First-principles data

loss of one I atom from adsorbed SiFI to the surface, forming SiF* and I*, on Si-terminated MoSi2(112) in the tetragonal phase was studied in harmonic transition-state theory on RPBE//rev-vdW-DF2 (remark: the surface itself rearranges), where its log10 of the backward rate constant in s⁻¹ (300 °C, per site at unit coverages) equals 8.6.

the elementary step CoH(PF3)* + * → CoH* + PF3* on Co(0001) was studied in harmonic transition-state theory on RPBE//rev-vdW-DF2, where its log10 of the backward rate constant in s⁻¹ (300 °C, per site at unit coverages) equals 8.1.

the reaction Mo(PhEt)2* + O* → Mo(cyclo[C(CHCH3)CHCHCHCHCH])(PhEt)* + OH* on Mo(111) (PhEt: ethylbenzene) was studied in harmonic transition-state theory on rev-vdW-DF2 (remark: this method missed its lab check on barriers), where its log10 of the backward rate constant in s⁻¹ (300 °C, per site at unit coverages) equals -16.8.

Ta(CH3)3Cl2* + H* → Ta(CH3)3Cl* + HCl* on Al-terminated Al3Ta(110) was studied in harmonic transition-state theory on r2SCAN+rVV10//rev-vdW-DF2 (remark: the same calculation in rev-vdW-DF2 missed its lab check on barriers; only an estimate, as no saddle converged), where its log10 of the backward rate constant in s⁻¹ (300 °C, per site at unit coverages) equals 3.2.

the elementary step Si2H6* + Cl* ⟶ SiH3SiH2* + HCl* on Cl-precovered Rh(111) at 6.0 Cl per nm² (1.01 nm² surface supercell) was studied in harmonic transition-state theory on r2SCAN+rVV10//rev-vdW-DF2 (remark: the same calculation in rev-vdW-DF2 missed its lab check on clean surfaces' barriers; a bond is so stretched that an adsorbate may be little more than its pieces; an adsorbed state may be short-lived; the path may rise further; only an estimate, as no saddle converged; the slab's lower magnetic state isn't used), where its log10 of the backward rate constant in s⁻¹ (300 °C, per site at unit coverages) equals -14.3.

Si3H8* → SiH3SiH2SiH2* + H* on Si-terminated C54-TiSi2(111) with 10.3 Cl/nm² preadsorbed (1.36 nm² surface supercell) was studied in harmonic transition-state theory on optB88-vdW//rev-vdW-DF2 (remark: the same calculation in rev-vdW-DF2 missed its lab check on clean surfaces' barriers; the surface itself rearranges; the layer rearranges into a lower form than its reference; an adsorbed state may be short-lived; the layer has a lower arrangement that the search missed; counts from the reactant's rearranged layer; the top may be too high, as its layer is in a higher form than the reactant's; may include a further rebuilding of the surface), where its log10 of the backward rate constant in s⁻¹ (300 °C, per site at unit coverages) equals -1.6.

Within harmonic transition-state theory on optB88-vdW//rev-vdW-DF2, the surface reaction Mo(NH2)Br3(ads) → Mo(NH)Br3(ads) + H(ads) on the Mo/N-terminated (001) plane of β-Mo2N (remark: the same calculation in rev-vdW-DF2 missed its lab check on barriers; the program warned about an electronic state) is found to have a log10 of the backward rate constant in s⁻¹ (300 °C, per site at unit coverages) of 2.0.

Within harmonic transition-state theory on rev-vdW-DF2, the elementary step Ru(CH2C(CH)CH2)(CO)3* → Ru(CO)3* + CH2C(CH)CH2* over the Ru(10-11) slab (remark: this method missed its lab check on barriers; a ligand is bound by another atom than usual; only an estimate, as no saddle converged) is found to have a log10 of the backward rate constant in s⁻¹ (300 °C, per site at unit coverages) of 8.5.

Within harmonic transition-state theory on optB88-vdW//rev-vdW-DF2, CH2* dissociation to CH* + H* on Si-terminated PtSi(011) (cell axes ordered b < a < c) (remark: the same calculation in rev-vdW-DF2 missed its lab check on barriers; the surface itself rearranges) is found to have a log10 of the backward rate constant in s⁻¹ (300 °C, per site at unit coverages) of 1.3.

Within harmonic transition-state theory on rev-vdW-DF2, the Ir(111) surface reaction AlH2(N(CH3)3) → AlH2 + N(CH3)3 (all species adsorbed) (remark: this method missed its lab check on barriers; a bond is so stretched that an adsorbate may be little more than its pieces) is found to have a log10 of the backward rate constant in s⁻¹ (300 °C, per site at unit coverages) of 4.5.

Within harmonic transition-state theory on RPBE//rev-vdW-DF2, the dissociation of adsorbed BH2I into adsorbed BH2 and I on Cu(111) (remark: no saddle, as the path falls straight to the products; a reactant or product has no intact minimum) is found to have a log10 of the backward rate constant in s⁻¹ (300 °C, per site at unit coverages) of 8.2.

the surface reaction AlH(CH3)2I(ads) + TiI3(ads) → Al(CH3)2I(ads) + TiHI3(ads) on Al-terminated Al3Ti(110) was studied in harmonic transition-state theory on optB88-vdW//rev-vdW-DF2 (remark: the same calculation in rev-vdW-DF2 missed its lab check on barriers; an adsorbate has partly split; the saddle is only one stage's, and another may be higher; the barrier may be far too high, as the path may not begin at the reactant's lowest pose; DFT didn't follow the whole path), where its log10 of the backward rate constant in s⁻¹ (300 °C, per site at unit coverages) equals 8.4.

the reaction AlH2(Cp)* → AlH(Cp)* + H* on Al-terminated γ-TiAl(110) was studied in harmonic transition-state theory on rev-vdW-DF2 (remark: this method missed its lab check on barriers; the saddle has no imaginary mode on a rigid slab; the path may not begin at the reactant's pose), where its log10 of the backward rate constant in s⁻¹ (300 °C, per site at unit coverages) equals 8.1 and its log10 of the reaction probability per collision from the gas (300 °C) equals 0.0.

Within harmonic transition-state theory on RPBE//rev-vdW-DF2, the reaction SiBr3CH3* → SiBr2CH3* + Br* on Si-terminated TaSi2(10-12) is found to have a log10 of the backward rate constant in s⁻¹ (300 °C, per site at unit coverages) of 1.8 and a log10 of the reaction probability per collision from the gas (300 °C) of -13.0.

Within harmonic transition-state theory on r2SCAN+rVV10//rev-vdW-DF2, the elementary step CCHCHCHC* + * → CHCHC* + CHC* on Si-terminated NiSi2(111) (remark: the same calculation in rev-vdW-DF2 missed its lab check on barriers; the surface itself rearranges; a lower minimum than the products' lies just after the saddle) is found to have a log10 of the backward rate constant in s⁻¹ (300 °C, per site at unit coverages) of 4.7.

the reaction NH2* + O* → NH* + OH* on Si-terminated tetragonal WSi2(112) was studied in harmonic transition-state theory on rev-vdW-DF2 (remark: this method missed its lab check on barriers), where its log10 of the backward rate constant in s⁻¹ (300 °C, per site at unit coverages) equals 3.8.

the surface reaction AlI3(ads) + CoCl2(ads) → AlClI3(ads) + CoCl(ads) on Al/Co-terminated CoAl(110) was studied in harmonic transition-state theory on RPBE//rev-vdW-DF2 (remark: the program warned about an electronic state; close to its periodic image, so may depend on the cell's size; only an estimate, as no saddle converged), where its log10 of the backward rate constant in s⁻¹ (300 °C, per site at unit coverages) equals 7.5.

the reaction Ni(tmeda)Cl* + Al(CH3)3Cl* → Ni(tmeda)(CH3)Cl* + Al(CH3)2Cl* on Al/Ni-terminated NiAl(110) (tmeda: tetramethylethylenediamine) was studied in harmonic transition-state theory on RPBE//rev-vdW-DF2 (remark: a bond is so stretched that an adsorbate may be little more than its pieces; the barrier may be far too high, as the path may not begin at the reactant's lowest pose; only an estimate, as no saddle converged; further bonds break past the saddle), where its log10 of the backward rate constant in s⁻¹ (300 °C, per site at unit coverages) equals -10.1.

Within harmonic transition-state theory on RPBE//rev-vdW-DF2, the reaction SiCl3F* → SiCl3* + F* on Si-terminated Mo5Si3(110) is found to have a log10 of the backward rate constant in s⁻¹ (300 °C, per site at unit coverages) of 1.4 and a log10 of the reaction probability per collision from the gas (300 °C) of -15.8.

the dissociation of adsorbed SiBr3CH3 into adsorbed SiBr2CH3 and Br on W(110) was studied in harmonic transition-state theory on RPBE//rev-vdW-DF2, where its log10 of the backward rate constant in s⁻¹ (300 °C, per site at unit coverages) equals -9.6 and its log10 of the reaction probability per collision from the gas (300 °C) equals -8.5.

Within harmonic transition-state theory on rev-vdW-DF2, the reaction Co(iPr-amd)2* → Co(iPr-amd)* + iPr-amd* on Co/Si-terminated CoSi(100) (iPr-amd: N,N'-diisopropylacetamidinate) (remark: this method missed its lab check on barriers; the barrier may be far too high, as the path may not begin at the reactant's lowest pose; only an estimate, as no saddle converged) is found to have a log10 of the backward rate constant in s⁻¹ (300 °C, per site at unit coverages) of -7.9 and a log10 of the reaction probability per collision from the gas (300 °C) of 0.0.

Within harmonic transition-state theory on r2SCAN+rVV10//rev-vdW-DF2, the reaction Al(C2H5)3* + CuCl* → Al(C2H5)3Cl* + Cu* on Al-terminated θ-CuAl2(001) (remark: the same calculation in rev-vdW-DF2 missed its lab check on barriers; the surface itself rearranges; further bonds break past the saddle) is found to have a log10 of the backward rate constant in s⁻¹ (300 °C, per site at unit coverages) of 6.6.